Q: What does r²SCAN shifted to the HSE06 gap give for melilite-type Na2ZnV2O7?
A: The onset of direct absorption at 1 per μm is 4.92 eV, the calculated onset above band gap is 0.02 eV, the onset of direct absorption at 10 per μm is 5.25 eV, the direct absorption at 589 nm is 0.00 per μm and the efficiency of an ideal solar cell 0.5 μm thick by direct absorption is 0.0 %.